First-principles data

- m-hafnium dioxide, N interstitial defect, total spin moment of 0 μB in the -1 charge state and 1 μB in the -2 charge state: DFT (r2SCAN) (remark: one charge is never the lowest (negative U); one vibration describes it poorly; the host also self-traps holes; from an extrapolated curve; such barriers missed their lab check, and real ones can be far lower) hole capture barrier from Marcus theory (initial charge state -2) 0.03 eV
- an isolated pair of neutral Ca and Cr atoms, lowest electronic state found: scalar-relativistic r²SCAN ΔE from the lowest to the next-lowest electronic configuration found at R = 2.6 Å 0.66 eV
- underdense amorphous InGaZnO4 of density 4.75 g/cm³, In atom (neighbours O at 2.08, 2.08, 2.13, 2.15 and 2.52 Å; nearest metal Ga at 3.14 Å; 2.33 Å from the defect) at an O vacancy (charge +1; the missing O was bonded to 2 In and 1 Ga; nearest metals Ga at 1.7 Å, In at 2.3 Å, In at 2.3 Å, Ga at 3.3 Å and Zn at 3.3 Å): LAK on r²SCAN geometries (remark: a learned potential made the glass; this form is never the stable one in HSE06) spin-up minus spin-down s-electron count in the atomic PAW sphere 0.010 electrons, p-orbital spin population in the atom's PAW sphere 0.002 electrons, local d spin magnetization in the PAW sphere 0.001 electrons
- bare Ru(0001), reaction [C6H17N2Si]* + HfCl4 → Cl* + [C6H17N2Si]HfCl3* at a full inhibitor layer of bis(dimethylamino)dimethylsilane (bound by SiMe2(NMe2)2 → SiC6H17N2* + ½ H2; 1.9 per nm²), 1.57 nm² cell: rev-vdW-DF2//r²SCAN+rVV10 (remark: not checked against measurements) reaction energy to the adsorbed products, relative to the separated reactants -0.60 eV
- Sc-substituted wurtzite AlN (16.7% of all cation sites) with neighboring c-plane cation layers filled one by one, stress-free Al40Sc8N48 supercell, coherent polarization reversal via the layered hexagonal structure: r²SCAN+rVV10 volume per cation site at the transition state 20.92 Å^3, axial ratio c/a at the transition state 1.304, calculated band gap (at the transition state) 3.17 eV
- amorphous Si3N4 with NH2 and NH surface densities of 4.3 and 4.3 nm⁻², respectively, C atom (bonded to 3 H and O; one of 4 alike) of intact adsorbed Hf(OMe)4, surface coverage 0.86 nm⁻²: r²SCAN ΔSCF on r²SCAN+rVV10 geometries (remark: not checked against measurements; one small patch, and a learned potential made the glass; the surface is metastable, as it has a lower form) C 1s ΔBE vs. C bonded to 3 H and O in Hf(OMe)4 gas -1.43 eV, initial-state part of the C 1s shift (relative to C bonded to 3 H and O in gaseous Hf(OMe)4) -0.12 eV, final-state (screening) part of the C 1s shift (relative to C bonded to 3 H and O in gaseous Hf(OMe)4) -1.31 eV
- gas-phase reaction Al(EtCp)Cl2 → Al(EtCp)Cl + Cl: a collision-limit estimate on PBE0-D3(BJ) with Lindemann falloff (remark: not checked against measurements) decadic logarithm of the maximum rate coefficient in s⁻¹ at 300 °C in 100 Pa of N2 -25.2
- the gas-phase dissociative electron attachment e⁻ + LaCl2I → LaClI + Cl⁻: CCSD(T)//ωB97X-D3(BJ) (remark: not checked against measurements) reaction threshold energy from thermochemistry at 0 K 1.75 eV